Simulation summary

## Sn3PbSe3S (space group P4/mmm)
vdW-DF2 results
shear modulus (Hill average): 23.24 GPa
Young's modulus (Hill average): 58.20 GPa
Poisson's ratio (Hill average): 0.252
longitudinal speed of sound in a polycrystal: 3.587 km/s
transverse speed of sound in a polycrystal: 2.065 km/s
elastic Debye temperature: 215.7 K

## Ni$_2$SSe (space group P-6m2)
PET-OMat-S (machine-learned potential) results
bulk modulus: 118 GPa

## VWN2 (space group Imm2), (100) surface, 7.1 Å film
PBE results
density of states within about 0.2 eV of the Fermi level: 0.543 states/eV per atom

## wurtzite InP (space group P63mc), (11-20) surface, 10.4 Å film
r²SCAN+SOC results
electron affinity: 3.9 eV
measured: InP (zincblende, F-43m): electron affinity 4.35 eV (300 K)

## In3PAsSb (space group Cm), neutral Sb-on-As antisite, 36-atom cell, from the pure elements
PBEsol results
formation energy: 0.3 eV

## K$_4$ZnPAs (space group R3m), (11-20)-oriented surface, film thickness 5.6 Å
MACE-MPA-0 (machine-learned potential) results
surface energy: 0.2 J/m²

## CdZnTe$_2$ (space group R3m), Ga incorporated on the Cd sublattice, on 1 of 7 sublattice sites
PBE results
remark: doubtful
substitution energy: 0.7 eV

## TaNbN (space group P3m1), Se incorporated on the N sublattice, on 1 of 9 sublattice sites
PBEsol results
substitution energy: 4.9 eV

## KNiS2 (space group C2/c), (001) surface, 7.6 Å film
AM05 results
work function: 4.5 eV

## SiSn (space group Pmm2), (100)-oriented surface, H-passivated thin film, t = 14.9 Å
PBE results
distance between the film's outermost nuclei other than H: 13.20 Å
shortest distance between two atoms other than H: 2.360 Å

## SiPCl (space group P1), Br incorporated on the Cl sublattice, on 1 of 10 sublattice sites
MACE-MPA-0 (machine-learned potential) results
remark: doubtful: it includes the strain energy of another functional's geometry
substitution energy: 0.5 eV

## AlIn2Ga5As8 (space group Cm)
LDA results
energy of mixing from In3Ga5As8 and Al3Ga5As8 in the Cm structure: 4.982 meV/atom

## PbTi$_3$ (space group P6$_3$/mmc), (0001)-oriented surface, film thickness 4.7 Å
PBE results
work function: 4.2 eV

## Bi2SSeTe (space group R3m), sheet, 2 layers
HSE06@PBE results
remark: doubtful
electron affinity: 5.1 eV

## hcp palladium (space group P6$_3$/mmc), (0001)-oriented surface, film thickness 13.9 Å
PBEsol results
work function: 5.4 eV
measured: Pd (Fm-3m): work function 5 eV (polycrystal, outgassed and annealed at high temperature in high vacuum)

## MgZnO$_2$ (space group P3m1), (11-20)-oriented surface, film thickness 8.2 Å
SevenNet-0+D3(BJ) (machine-learned potential) results
surface energy: 1.5 J/m²